Crystal; Space group; System; Theory; Result
PbSc7In7GeF48; No. 1; -; r2SCAN0; density 3.86 g/cm³
TiTa3Re4; No. 166; (01-18) face; r2SCAN; work function 4.8 eV